Calculated properties

crystal  case  theory  remark  quadrupole coupling C_Q of ¹¹⁵In [MHz]
InGaZnO₄ in the amorphous phase  In atom (bonded to 5 O; 3.87 Å from the defect) at interstitial H (charge -1; as H on metal; nearest metals Ga at 1.7 Å, Zn at 1.7 Å, Ga at 3.0 Å, In at 3.3 Å and Ga at 3.4 Å)  HSE06 on r2SCAN geometries  such values missed their lab check, which had only other elements; a learned potential made the glass; the structure isn't a minimum in HSE06; usually not the lowest form at this charge  -248